Calculations on PdGeO4 (C2/m) with r2SCAN+rVV10 shifted to the HSE06 gap yield a refractive index at long wavelengths of 2.40, an electronic permittivity of 5.78, a refractive index at 589 nm of 2.54, a birefringence at long wavelengths of 0.521, a birefringence at 589 nm of 0.608 and a Abbe number of 13.
With r²SCAN, we obtain for RhPd8 (I4/mmm, tetragonal) an elastic constant (C11) of 294 GPa, an elastic constant (C12) of 116 GPa, an elastic constant (C13) of 161 GPa, an elastic constant (C33) of 247 GPa, an elastic constant (C44) of 94.5 GPa and an elastic constant (C66) of 47.1 GPa.
Calculations on KSi2O4(OH) (C2/m, monoclinic) with r²SCAN yield an elastic constant (C46) of 9.0 GPa.
With r2SCAN+rVV10, we obtain for Sr(NH3)2Cl2 (C2/m, monoclinic) a mean Bader basin volume (Sr) of 18.8 Å³, a mean Bader basin volume (N) of 20.4 Å³, a mean Bader basin volume (H) of 4.1 Å³ and a mean Bader basin volume (Cl) of 37.6 Å³.